We ran WC on ZrRhPdAg (No. 47) and found that its density of states within about 0.2 eV of the Fermi level is 0.209 states/eV per atom and its mean Fermi velocity is 3.984 10⁵ m/s.